Relaxed structures from a DFT study of interstitial O at the C core of the basal 90° Shockley partial in SiC (P63mc)

They can include metastable forms and reference structures, such as a clean host or a free molecule. Learned potentials proposed many of the starting structures, and made any amorphous part.

The defect in the dipole's cell (C448OSi448), relaxed in r2SCAN:
897
Lattice="19.5527 -20.1928 -1.5565 17.7566 20.1928 1.5522 0 0 12.3107" pbc="T T T"
Si 8.976 -2.383 -0.166
C 8.893 -5.509 -0.056
C 17.577 -17.964 -0.021
Si 19.367 -17.339 -0.02
C 19.453 -15.447 -0.02
Si 15.937 -14.795 -0.017
Si 21.241 -14.819 -0.023
C 15.97 -12.905 -0.015
C 21.282 -12.917 -0.021
Si 14.205 -12.276 -0.013
Si 19.511 -12.285 -0.018
Si 24.853 -12.306 -0.027
C 14.205 -10.404 -0.011
C 19.521 -10.394 -0.014
C 24.866 -10.395 -0.019
Si 12.43 -9.794 -0.011
Si 17.742 -9.764 -0.012
Si 23.084 -9.752 -0.016
Si 28.433 -9.759 -0.019
C 12.415 -7.922 -0.014
C 17.722 -7.872 -0.009
C 23.077 -7.842 -0.011
C 28.443 -7.83 -0.011
Si 8.886 -7.357 -0.029
Si 14.173 -7.285 -0.008
Si 19.49 -7.239 -0.009
Si 24.859 -7.196 -0.011
Si 30.236 -7.205 -0.019
C 14.133 -5.408 -0.003
C 19.438 -5.35 -0.006
C 24.83 -5.284 -0.004
C 30.262 -5.288 -0.022
Si 10.648 -4.889 -0.01
Si 5.421 -4.795 -0.005
Si 15.876 -4.748 -0.003
Si 21.202 -4.705 -0.008
Si 32.083 -4.689 -0.013
Si 26.619 -4.617 0.03
C 10.656 -3.059 0.001
C 5.521 -2.884 0.019
C 15.775 -2.857 0.005
C 21.087 -2.81 -0.01
C 32.165 -2.783 -0.019
Si 13.989 -2.255 0.01
Si 3.805 -2.226 0.011
Si 19.266 -2.197 -0.003
Si 24.642 -2.115 0.012
Si 30.376 -2.108 -0.031
C 13.777 -0.368 0.034
C 4.037 -0.322 0.027
C 19.055 -0.312 0
C 36.013 -0.302 -0.012
C 26.564 -2.683 0.09
Si 11.975 0.223 0.083
Si 27.168 0.537 0.37
O 7.083 -0.078 0.794
Si 9.349 0.178 1.217
C 8.116 -3.05 1.401
Si 25.078 0.535 1.404
C 8.952 2.085 1.417
C 20.229 -17.977 1.521
Si 22.035 -17.357 1.521
C 22.117 -15.462 1.516
C 16.804 -15.432 1.52
Si 18.582 -14.806 1.518
Si 23.918 -14.846 1.508
C 13.325 -12.884 1.527
C 18.622 -12.91 1.52
C 23.952 -12.935 1.513
Si 16.855 -12.28 1.523
Si 22.177 -12.291 1.517
C 11.55 -10.414 1.529
C 16.86 -10.398 1.526
C 22.191 -10.391 1.522
C 27.54 -10.407 1.519
Si 9.773 -9.811 1.528
Si 15.084 -9.777 1.528
Si 20.408 -9.759 1.525
Si 25.761 -9.751 1.52
C 9.767 -7.948 1.518
C 15.064 -7.895 1.529
C 20.392 -7.86 1.529
C 25.763 -7.829 1.527
Si 11.533 -7.332 1.53
Si 16.825 -7.256 1.531
Si 22.168 -7.223 1.528
Si 27.55 -7.186 1.532
C 6.265 -5.455 1.53
C 11.515 -5.474 1.535
C 16.774 -5.371 1.535
C 22.119 -5.329 1.531
C 27.558 -5.266 1.545
Si 8.049 -4.891 1.474
Si 13.245 -4.79 1.535
Si 18.527 -4.725 1.534
Si 23.893 -4.674 1.533
Si 29.386 -4.655 1.531
C 2.901 -2.861 1.542
C 13.173 -2.9 1.548
C 18.413 -2.832 1.537
C 23.776 -2.78 1.536
C 29.455 -2.758 1.531
Si 11.4 -2.316 1.538
Si 16.61 -2.217 1.546
Si 21.938 -2.174 1.534
Si 33.119 -2.173 1.524
C 1.356 -0.313 1.54
C 21.692 -0.292 1.532
C 33.361 -0.28 1.496
Si 19.892 0.329 1.543
Si 35.162 0.337 1.517
Si 29.925 0.394 1.521
C 3.347 2.199 1.534
C 19.723 2.221 1.544
Si 10.739 2.748 1.518
Si 5.168 2.801 1.513
Si 16.15 2.82 1.548
Si 21.467 2.865 1.541
Si 31.856 2.894 1.54
C 5.245 4.701 1.521
C 10.682 4.656 1.53
C 16.065 4.712 1.544
C 21.394 4.749 1.546
C 31.92 4.779 1.54
Si 7.055 5.307 1.503
Si 12.464 5.312 1.539
Si 17.835 5.355 1.544
Si 28.424 5.456 1.547
C 7.076 7.231 1.522
C 12.441 7.225 1.54
C 17.797 7.251 1.544
C 23.117 7.282 1.549
C 28.425 7.32 1.543
Si 10.653 7.854 1.536
Si 16.011 7.869 1.543
Si 21.341 7.887 1.546
Si 26.65 7.913 1.55
C 10.658 9.773 1.54
C 16.007 9.765 1.544
C 21.329 9.766 1.545
C 26.644 9.774 1.542
Si 14.23 10.402 1.543
Si 19.559 10.398 1.545
Si 24.868 10.382 1.544
C 14.253 12.309 1.545
C 19.576 12.291 1.546
C 24.867 12.25 1.541
Si 16.042 12.931 1.546
Si 21.353 12.904 1.546
C 16.1 14.826 1.548
C 21.4 14.792 1.548
Si 17.896 15.452 1.549
Si 16.26 17.996 1.549
Si 6.414 -2.427 1.616
Si 27.662 -2.093 1.606
C 11.139 -0.428 1.6
C 16.389 -0.332 1.562
Si 3.165 0.312 1.555
Si 14.564 0.282 1.588
C 14.378 2.176 1.554
C 30.082 2.288 1.556
C 24.909 2.386 1.552
Si 26.661 2.99 1.602
C 26.663 4.845 1.574
Si 23.145 5.403 1.552
C 18.011 17.35 1.553
C 28.156 -0.239 1.736
C 6.939 -0.657 2.083
C 8.399 -0.61 2.658
Si 24.854 -12.306 3.049
C 8.89 -5.492 3.039
Si 8.873 -2.409 2.964
Si 24.683 -2.119 3.044
C 24.409 -0.237 3.001
C 30.819 -0.249 3.011
Si 32.562 0.361 3.047
C 6.071 2.13 3.037
Si 7.947 2.711 2.971
C 7.953 4.638 3.023
C 17.571 -17.963 3.057
Si 19.362 -17.338 3.057
C 19.449 -15.445 3.056
Si 15.947 -14.782 3.061
Si 21.237 -14.817 3.052
C 15.976 -12.897 3.063
C 21.28 -12.916 3.055
Si 14.208 -12.279 3.067
Si 19.509 -12.285 3.059
C 14.207 -10.407 3.068
C 19.52 -10.393 3.064
C 24.867 -10.395 3.058
Si 12.433 -9.799 3.067
Si 17.741 -9.766 3.066
Si 23.085 -9.752 3.061
Si 28.433 -9.758 3.061
C 12.42 -7.932 3.065
C 17.72 -7.873 3.069
C 23.077 -7.842 3.066
C 28.443 -7.829 3.071
Si 8.888 -7.35 3.056
Si 14.175 -7.286 3.068
Si 19.489 -7.24 3.068
Si 24.859 -7.197 3.066
Si 30.236 -7.205 3.073
C 14.136 -5.41 3.071
C 19.435 -5.351 3.072
C 24.833 -5.287 3.068
C 30.264 -5.288 3.082
Si 10.637 -4.854 3.064
Si 5.41 -4.842 3.089
Si 15.876 -4.747 3.075
Si 21.2 -4.706 3.07
Si 32.089 -4.697 3.072
Si 26.623 -4.619 3.074
C 5.493 -2.977 3.123
C 10.619 -2.974 3.081
C 15.773 -2.854 3.083
C 21.08 -2.815 3.071
C 32.184 -2.802 3.075
C 26.572 -2.687 3.077
Si 3.798 -2.254 3.086
Si 13.981 -2.251 3.093
Si 19.263 -2.198 3.076
Si 30.413 -2.111 3.067
C 4 -0.353 3.094
C 13.694 -0.369 3.147
C 19.045 -0.315 3.075
C 36.004 -0.301 3.067
Si 0.507 0.324 3.082
Si 17.245 0.311 3.089
Si 22.553 0.36 3.05
C 11.656 2.115 3.091
C 17.068 2.204 3.084
C 22.353 2.247 3.082
C 32.709 2.255 3.072
C 27.525 2.376 3.148
Si 13.447 2.778 3.092
Si 18.822 2.843 3.081
Si 24.069 2.929 3.102
Si 34.482 2.872 3.069
Si 29.275 2.998 3.091
C 13.373 4.679 3.081
C 18.739 4.73 3.082
C 24.029 4.8 3.102
C 29.299 4.849 3.081
Si 9.757 5.277 3.063
Si 15.154 5.334 3.083
Si 20.498 5.373 3.084
Si 25.781 5.443 3.108
Si 31.069 5.435 3.079
C 9.757 7.208 3.073
C 15.12 7.238 3.082
C 20.462 7.262 3.084
C 25.769 7.309 3.093
Si 7.978 7.864 3.065
Si 13.332 7.86 3.081
Si 18.682 7.878 3.083
Si 23.993 7.902 3.088
Si 29.31 7.916 3.083
C 13.332 9.767 3.082
C 18.672 9.766 3.083
C 23.983 9.769 3.083
Si 11.553 10.419 3.079
Si 16.899 10.4 3.083
Si 22.212 10.39 3.084
C 11.57 12.344 3.083
C 16.921 12.299 3.084
C 22.219 12.271 3.084
Si 18.703 12.92 3.085
Si 23.994 12.867 3.08
Si 13.368 12.951 3.083
C 18.759 14.811 3.087
C 13.414 14.852 3.083
Si 20.546 15.431 3.088
Si 15.224 15.468 3.086
C 15.331 17.367 3.085
Si 18.919 17.983 3.092
Si 11.808 0.211 3.192
Si 5.79 0.252 3.221
Si 27.874 0.564 3.442
Si 8.386 0.197 4.375
C 8.072 -3.029 4.532
Si 29.969 0.539 4.47
C 8.799 2.077 4.513
C 20.225 -17.975 4.592
Si 22.03 -17.353 4.59
C 22.114 -15.458 4.587
C 16.802 -15.434 4.599
Si 18.58 -14.807 4.597
Si 23.914 -14.839 4.578
C 13.323 -12.892 4.606
C 18.621 -12.911 4.599
C 23.95 -12.93 4.585
Si 16.855 -12.28 4.603
Si 22.176 -12.289 4.593
C 11.551 -10.415 4.607
C 16.86 -10.397 4.605
C 22.19 -10.389 4.599
C 27.539 -10.406 4.596
Si 9.775 -9.815 4.604
Si 15.084 -9.776 4.606
Si 20.408 -9.757 4.602
Si 25.761 -9.749 4.598
C 9.769 -7.953 4.594
C 15.063 -7.893 4.608
C 20.393 -7.857 4.606
C 25.762 -7.826 4.605
Si 11.534 -7.333 4.6
Si 16.824 -7.256 4.609
Si 22.17 -7.22 4.605
Si 27.545 -7.176 4.61
C 6.264 -5.479 4.615
C 11.518 -5.473 4.598
C 16.773 -5.371 4.613
C 22.126 -5.323 4.608
C 27.536 -5.242 4.624
Si 8.029 -4.885 4.578
Si 13.255 -4.803 4.614
Si 18.527 -4.725 4.612
Si 23.904 -4.667 4.606
Si 29.34 -4.604 4.607
C 2.892 -2.865 4.622
C 13.195 -2.923 4.627
C 18.413 -2.833 4.615
C 23.81 -2.765 4.599
C 29.338 -2.63 4.603
Si 11.431 -2.377 4.648
Si 6.391 -2.313 4.641
Si 16.613 -2.218 4.621
Si 21.95 -2.171 4.603
Si 33.129 -2.174 4.605
C 1.364 -0.316 4.627
C 16.405 -0.332 4.628
C 21.692 -0.292 4.581
C 33.36 -0.282 4.601
Si 14.593 0.284 4.645
Si 19.89 0.328 4.604
Si 35.158 0.338 4.608
Si 25.117 0.387 4.6
C 3.366 2.191 4.616
C 14.395 2.178 4.626
C 19.718 2.22 4.618
C 24.956 2.285 4.633
C 30.139 2.389 4.619
Si 10.684 2.683 4.604
Si 5.2 2.788 4.607
Si 16.159 2.823 4.623
Si 21.46 2.865 4.618
Si 31.889 2.936 4.613
C 10.654 4.619 4.611
C 5.254 4.692 4.6
C 16.07 4.713 4.621
C 21.391 4.751 4.622
C 26.661 4.832 4.649
C 31.939 4.808 4.615
Si 7.063 5.296 4.581
Si 12.451 5.295 4.617
Si 17.838 5.356 4.621
Si 23.139 5.416 4.628
Si 28.425 5.445 4.631
C 7.079 7.224 4.599
C 12.435 7.216 4.618
C 17.798 7.252 4.622
C 23.114 7.29 4.626
C 28.426 7.313 4.624
Si 10.652 7.855 4.613
Si 16.013 7.87 4.62
Si 21.338 7.889 4.624
Si 26.651 7.911 4.628
C 10.658 9.774 4.617
C 16.007 9.766 4.621
C 21.327 9.766 4.622
C 26.644 9.771 4.62
Si 14.23 10.405 4.62
Si 19.556 10.395 4.623
Si 24.869 10.381 4.621
C 14.253 12.312 4.622
C 19.571 12.285 4.624
C 24.87 12.25 4.619
Si 16.042 12.931 4.623
Si 21.346 12.893 4.624
C 16.098 14.826 4.624
C 21.388 14.772 4.627
Si 17.895 15.452 4.626
C 18.008 17.351 4.628
Si 16.256 17.996 4.625
Si 27.38 -2.064 4.672
C 6.615 -0.409 4.738
Si 3.184 0.298 4.651
Si 26.667 2.972 4.675
C 26.893 -0.232 4.798
C 11.03 -0.547 4.859
C 9.504 -0.565 5.584
Si 8.986 -2.396 6.004
C 17.574 -17.964 6.132
Si 19.363 -17.338 6.131
C 19.451 -15.446 6.133
Si 15.937 -14.795 6.139
Si 21.237 -14.816 6.128
C 15.97 -12.905 6.14
C 21.281 -12.914 6.132
Si 14.206 -12.277 6.143
Si 19.51 -12.284 6.137
Si 24.851 -12.3 6.125
C 14.206 -10.404 6.144
C 19.52 -10.393 6.141
C 24.865 -10.391 6.135
Si 12.43 -9.795 6.146
Si 17.742 -9.764 6.143
Si 23.083 -9.75 6.138
Si 28.433 -9.758 6.136
C 12.415 -7.923 6.146
C 17.721 -7.872 6.147
C 23.076 -7.841 6.144
C 28.443 -7.829 6.144
Si 8.887 -7.363 6.132
Si 14.174 -7.286 6.149
Si 19.49 -7.239 6.146
Si 24.859 -7.195 6.144
Si 30.236 -7.205 6.137
C 8.897 -5.516 6.111
C 19.437 -5.349 6.149
C 30.262 -5.287 6.133
Si 5.411 -4.82 6.146
Si 21.202 -4.704 6.147
Si 32.083 -4.689 6.142
C 21.087 -2.81 6.145
C 32.165 -2.783 6.136
Si 30.376 -2.108 6.124
C 24.232 -0.261 6.104
C 36.008 -0.302 6.139
C 30.642 -0.216 6.076
Si 22.488 0.351 6.13
Si 32.495 0.371 6.119
C 11.689 2.118 6.148
Si 7.954 2.727 6.091
Si 34.477 2.868 6.15
C 7.956 4.649 6.122
Si 9.758 5.284 6.143
Si 7.977 7.866 6.142
C 14.135 -5.41 6.156
C 24.83 -5.284 6.151
Si 10.652 -4.897 6.15
Si 15.878 -4.749 6.154
Si 26.62 -4.617 6.185
C 10.664 -3.067 6.166
C 5.49 -2.935 6.153
C 15.78 -2.858 6.163
C 26.564 -2.683 6.246
Si 13.997 -2.256 6.17
Si 3.792 -2.239 6.166
Si 19.267 -2.197 6.152
Si 24.642 -2.115 6.167
C 13.791 -0.368 6.191
C 4.052 -0.344 6.213
C 19.055 -0.312 6.155
Si 11.998 0.224 6.24
Si 0.494 0.325 6.151
Si 17.24 0.311 6.169
C 6.094 2.148 6.163
C 17.066 2.203 6.165
C 22.344 2.246 6.153
C 32.696 2.256 6.15
C 27.513 2.353 6.227
Si 13.464 2.793 6.157
Si 18.823 2.841 6.161
Si 24.064 2.933 6.155
Si 29.267 2.945 6.174
C 13.38 4.687 6.157
C 18.739 4.729 6.161
C 24.026 4.802 6.16
C 29.292 4.818 6.167
Si 15.158 5.338 6.158
Si 20.499 5.372 6.162
Si 25.781 5.441 6.182
Si 31.062 5.423 6.157
C 9.758 7.212 6.15
C 15.123 7.24 6.159
C 20.462 7.261 6.163
C 25.769 7.307 6.169
Si 13.333 7.859 6.156
Si 18.682 7.877 6.162
Si 23.993 7.901 6.166
Si 29.31 7.917 6.161
C 13.334 9.765 6.157
C 18.672 9.764 6.162
C 23.984 9.767 6.162
Si 11.556 10.415 6.157
Si 16.898 10.399 6.161
Si 22.211 10.387 6.162
C 11.575 12.333 6.161
C 16.919 12.298 6.162
C 22.218 12.266 6.162
Si 13.37 12.949 6.163
Si 18.7 12.918 6.163
Si 23.995 12.854 6.163
C 13.419 14.848 6.165
C 18.755 14.809 6.164
Si 20.541 15.428 6.167
Si 15.227 15.466 6.164
C 15.336 17.365 6.164
Si 18.915 17.98 6.171
Si 5.936 0.247 6.284
Si 27.168 0.537 6.526
Si 9.427 0.201 7.378
C 8.073 -3.038 7.538
Si 8.033 -4.885 7.627
Si 25.077 0.534 7.56
C 8.968 2.097 7.57
C 20.221 -17.976 7.672
Si 22.024 -17.35 7.664
C 22.112 -15.454 7.666
C 16.805 -15.432 7.676
Si 18.582 -14.806 7.673
Si 23.909 -14.825 7.651
C 13.326 -12.885 7.682
C 18.622 -12.91 7.676
C 23.948 -12.921 7.663
Si 16.856 -12.281 7.678
Si 22.174 -12.285 7.671
C 11.55 -10.415 7.686
C 16.86 -10.398 7.681
C 22.189 -10.387 7.677
C 27.54 -10.404 7.674
Si 9.774 -9.812 7.685
Si 15.085 -9.778 7.684
Si 20.407 -9.757 7.68
Si 25.76 -9.75 7.675
C 9.768 -7.948 7.678
C 15.065 -7.895 7.686
C 20.391 -7.859 7.684
C 25.763 -7.828 7.682
Si 11.533 -7.33 7.69
Si 16.826 -7.256 7.687
Si 22.167 -7.222 7.683
Si 27.55 -7.186 7.688
C 6.259 -5.461 7.683
C 11.514 -5.47 7.697
C 16.775 -5.372 7.692
C 22.119 -5.328 7.686
C 27.558 -5.266 7.7
Si 13.246 -4.79 7.694
Si 18.529 -4.725 7.689
Si 23.893 -4.674 7.688
Si 29.386 -4.655 7.686
C 2.886 -2.871 7.693
C 13.175 -2.9 7.707
C 18.415 -2.832 7.693
C 23.776 -2.78 7.691
C 29.456 -2.758 7.686
Si 6.377 -2.358 7.686
Si 11.405 -2.314 7.698
Si 16.614 -2.217 7.703
Si 21.939 -2.174 7.689
Si 33.118 -2.173 7.679
C 1.332 -0.314 7.689
C 16.394 -0.331 7.719
C 21.692 -0.292 7.687
C 33.359 -0.281 7.65
Si 3.132 0.31 7.694
Si 14.573 0.284 7.747
Si 19.892 0.329 7.698
Si 35.158 0.337 7.67
Si 29.926 0.394 7.677
C 3.342 2.203 7.683
C 14.381 2.177 7.71
C 19.723 2.221 7.699
C 30.082 2.287 7.711
C 24.909 2.386 7.707
Si 5.17 2.818 7.666
Si 10.752 2.758 7.675
Si 16.152 2.821 7.704
Si 21.467 2.865 7.697
Si 31.856 2.893 7.695
C 5.24 4.715 7.67
C 10.687 4.661 7.686
C 16.066 4.712 7.699
C 21.394 4.749 7.702
C 26.664 4.845 7.729
C 31.92 4.779 7.695
Si 7.052 5.316 7.655
Si 12.468 5.316 7.695
Si 17.836 5.355 7.7
Si 23.145 5.403 7.708
Si 28.425 5.456 7.703
C 7.075 7.237 7.677
C 12.443 7.227 7.696
C 17.797 7.251 7.7
C 23.118 7.282 7.705
C 28.426 7.319 7.699
Si 10.654 7.855 7.691
Si 16.012 7.87 7.699
Si 21.341 7.886 7.702
Si 26.651 7.912 7.706
C 10.658 9.774 7.695
C 16.007 9.765 7.699
C 21.328 9.764 7.701
C 26.645 9.772 7.699
Si 14.229 10.402 7.698
Si 19.558 10.395 7.7
Si 24.869 10.377 7.701
C 24.869 12.243 7.7
C 14.252 12.309 7.701
C 19.572 12.286 7.701
Si 16.041 12.929 7.701
Si 21.348 12.896 7.701
C 16.097 14.824 7.703
C 21.39 14.778 7.702
Si 17.892 15.45 7.704
C 18.004 17.347 7.706
Si 16.256 17.995 7.702
Si 27.662 -2.092 7.761
C 11.174 -0.423 7.77
Si 26.661 2.99 7.757
C 6.76 -0.521 7.867
C 28.156 -0.24 7.891
C 8.283 -0.529 8.617
Si 8.811 -2.357 9.074
Si 7.934 2.726 9.115
C 17.572 -17.963 9.214
Si 19.362 -17.338 9.213
C 19.45 -15.445 9.213
Si 15.948 -14.782 9.217
Si 21.238 -14.816 9.208
C 15.977 -12.898 9.219
C 21.281 -12.915 9.211
Si 14.208 -12.279 9.222
Si 19.509 -12.285 9.215
Si 24.853 -12.304 9.204
C 14.208 -10.406 9.223
C 19.52 -10.393 9.219
C 24.866 -10.394 9.214
Si 12.433 -9.798 9.223
Si 17.741 -9.766 9.221
Si 23.084 -9.751 9.217
Si 28.433 -9.758 9.217
C 12.421 -7.931 9.222
C 17.721 -7.874 9.225
C 23.077 -7.841 9.221
C 28.443 -7.829 9.227
Si 8.885 -7.342 9.211
Si 14.176 -7.286 9.224
Si 19.489 -7.24 9.224
Si 24.859 -7.197 9.221
Si 30.236 -7.205 9.229
C 8.88 -5.481 9.19
C 14.137 -5.409 9.227
C 19.436 -5.351 9.228
C 24.833 -5.287 9.224
C 30.264 -5.288 9.238
Si 5.41 -4.815 9.227
Si 10.621 -4.834 9.215
Si 15.877 -4.747 9.231
Si 21.2 -4.706 9.226
Si 32.089 -4.697 9.228
Si 26.623 -4.619 9.23
C 5.493 -2.937 9.234
C 10.577 -2.941 9.223
C 15.774 -2.854 9.239
C 21.081 -2.815 9.227
C 32.184 -2.802 9.231
C 26.572 -2.687 9.233
Si 3.783 -2.243 9.226
Si 19.265 -2.198 9.232
Si 24.683 -2.119 9.199
Si 30.414 -2.111 9.223
C 3.951 -0.341 9.227
C 19.046 -0.315 9.231
C 35.995 -0.301 9.221
C 24.409 -0.237 9.157
C 30.82 -0.249 9.167
Si 0.492 0.325 9.231
Si 5.741 0.261 9.195
Si 17.247 0.311 9.246
Si 22.552 0.36 9.206
Si 32.563 0.36 9.203
C 11.661 2.119 9.248
C 6.05 2.155 9.179
C 17.069 2.205 9.241
C 22.352 2.247 9.238
C 32.709 2.255 9.227
Si 13.451 2.782 9.25
Si 18.823 2.843 9.237
Si 34.483 2.871 9.224
Si 29.275 2.997 9.247
C 7.949 4.649 9.174
C 13.375 4.681 9.237
C 18.739 4.731 9.238
C 29.299 4.849 9.237
Si 9.756 5.281 9.218
Si 15.155 5.335 9.239
Si 20.499 5.373 9.24
Si 31.069 5.435 9.234
C 9.756 7.211 9.228
C 15.121 7.239 9.238
C 20.462 7.262 9.24
C 25.769 7.309 9.248
Si 7.977 7.868 9.22
Si 13.332 7.86 9.237
Si 18.682 7.878 9.239
Si 23.993 7.902 9.244
Si 29.31 7.915 9.239
C 13.332 9.768 9.238
C 18.672 9.765 9.239
C 23.983 9.768 9.241
Si 11.553 10.42 9.235
Si 16.898 10.399 9.238
Si 22.211 10.389 9.24
C 11.569 12.344 9.239
C 16.92 12.298 9.24
C 22.218 12.269 9.24
Si 18.7 12.918 9.24
Si 23.992 12.864 9.237
Si 13.368 12.951 9.238
C 18.754 14.808 9.242
C 13.413 14.852 9.239
Si 20.539 15.427 9.241
Si 15.224 15.467 9.241
C 15.33 17.366 9.24
Si 18.909 17.981 9.243
Si 13.984 -2.248 9.25
C 13.706 -0.366 9.305
C 27.525 2.376 9.303
Si 24.069 2.929 9.257
C 24.029 4.8 9.257
Si 25.781 5.443 9.263
Si 11.829 0.218 9.36
Si 27.875 0.564 9.597
Si 8.323 0.212 10.433
Si 29.97 0.539 10.626
Si 22.03 -17.352 10.747
C 22.116 -15.458 10.745
Si 23.915 -14.838 10.737
C 23.951 -12.93 10.744
C 9.768 -7.949 10.747
C 11.511 -5.462 10.746
Si 8.021 -4.86 10.724
C 8.052 -2.993 10.668
C 6.54 -0.38 10.684
C 21.693 -0.292 10.737
C 8.78 2.081 10.65
Si 5.168 2.842 10.719
C 5.241 4.726 10.738
Si 7.06 5.304 10.733
C 20.227 -17.975 10.75
C 16.803 -15.434 10.755
Si 18.582 -14.807 10.754
C 13.322 -12.891 10.761
C 18.622 -12.911 10.755
Si 16.856 -12.28 10.758
Si 22.176 -12.289 10.75
C 11.55 -10.414 10.761
C 16.86 -10.397 10.761
C 22.19 -10.39 10.755
C 27.538 -10.407 10.752
Si 9.774 -9.812 10.758
Si 15.085 -9.776 10.762
Si 20.409 -9.758 10.758
Si 25.761 -9.75 10.754
C 15.064 -7.893 10.764
C 20.394 -7.858 10.762
C 25.761 -7.827 10.761
Si 11.531 -7.326 10.751
Si 16.825 -7.256 10.764
Si 22.17 -7.22 10.761
Si 27.545 -7.177 10.766
C 6.258 -5.453 10.764
C 16.774 -5.371 10.768
C 22.126 -5.323 10.764
C 27.536 -5.242 10.779
Si 13.251 -4.799 10.766
Si 18.527 -4.725 10.768
Si 23.904 -4.667 10.761
Si 29.34 -4.604 10.763
C 2.902 -2.857 10.778
C 13.184 -2.92 10.775
C 18.413 -2.833 10.771
C 23.81 -2.765 10.754
C 29.338 -2.63 10.759
Si 11.416 -2.365 10.792
Si 6.371 -2.274 10.759
Si 16.613 -2.217 10.778
Si 21.95 -2.172 10.759
Si 33.129 -2.174 10.762
Si 27.38 -2.064 10.828
C 1.347 -0.312 10.778
C 16.406 -0.331 10.785
C 33.361 -0.282 10.758
Si 3.15 0.313 10.776
Si 14.595 0.286 10.805
Si 19.891 0.328 10.76
Si 35.158 0.338 10.766
Si 25.117 0.387 10.755
C 3.348 2.205 10.757
C 14.395 2.18 10.784
C 19.718 2.22 10.774
C 24.956 2.284 10.788
C 30.14 2.39 10.775
Si 10.676 2.681 10.757
Si 16.159 2.824 10.78
Si 21.46 2.865 10.774
Si 31.89 2.936 10.769
Si 26.667 2.972 10.831
C 10.65 4.619 10.764
C 16.07 4.714 10.777
C 21.391 4.751 10.778
C 26.661 4.832 10.805
C 31.94 4.808 10.771
Si 12.449 5.294 10.772
Si 17.838 5.356 10.777
Si 23.139 5.416 10.784
Si 28.424 5.445 10.786
C 7.079 7.229 10.754
C 12.434 7.215 10.773
C 17.798 7.252 10.778
C 23.113 7.29 10.782
C 28.425 7.313 10.779
Si 10.651 7.855 10.768
Si 16.013 7.87 10.776
Si 21.338 7.89 10.78
Si 26.65 7.912 10.784
C 10.657 9.774 10.772
C 16.007 9.766 10.777
C 21.327 9.768 10.779
C 26.643 9.771 10.776
Si 14.23 10.405 10.776
Si 19.557 10.397 10.778
Si 24.869 10.384 10.778
C 14.252 12.312 10.777
C 19.572 12.288 10.779
C 24.868 12.255 10.776
Si 16.042 12.931 10.778
Si 21.348 12.899 10.778
C 16.098 14.826 10.78
C 21.39 14.781 10.78
Si 17.894 15.452 10.781
C 18.007 17.351 10.785
Si 16.254 17.995 10.781
C 11.017 -0.537 10.996
C 26.893 -0.232 10.953
C 9.477 -0.553 11.666
Si 5.811 0.368 12.138
C 30.642 -0.216 12.232
Si 7.934 2.721 12.233
C 24.233 -0.261 12.259
Si 0.5 0.326 12.314
Si 17.24 0.311 12.326
Si 22.488 0.351 12.286
Si 32.496 0.371 12.276
C 11.68 2.118 12.302
C 6.038 2.215 12.255
C 17.066 2.204 12.321
C 22.344 2.246 12.308
C 32.697 2.256 12.306
Si 13.458 2.791 12.312
Si 18.823 2.841 12.317
Si 24.064 2.933 12.311
Si 29.267 2.946 12.329
Si 34.479 2.868 12.307
C 7.951 4.646 12.273
C 13.378 4.686 12.312
C 18.739 4.729 12.316
C 24.026 4.802 12.315
C 29.292 4.818 12.323
Si 9.755 5.281 12.298
Si 15.157 5.337 12.313
Si 20.499 5.372 12.318
Si 25.781 5.441 12.337
Si 31.062 5.424 12.312
C 9.757 7.211 12.305
C 15.122 7.24 12.314
C 20.462 7.262 12.318
C 25.768 7.308 12.325
Si 7.977 7.866 12.298
Si 13.332 7.858 12.311
Si 18.682 7.878 12.317
Si 23.993 7.902 12.321
Si 29.31 7.917 12.316
C 13.333 9.765 12.313
C 18.672 9.766 12.317
C 23.983 9.769 12.317
Si 11.555 10.415 12.312
Si 16.899 10.4 12.316
Si 22.212 10.391 12.317
C 11.576 12.333 12.317
C 16.921 12.299 12.317
C 22.219 12.273 12.317
Si 13.37 12.949 12.318
Si 18.703 12.921 12.318
Si 23.993 12.87 12.316
C 13.42 14.848 12.321
C 18.759 14.813 12.32
Si 20.545 15.435 12.321
Si 15.227 15.467 12.32
C 15.338 17.365 12.322
Si 18.917 17.982 12.326
C 27.513 2.353 12.382
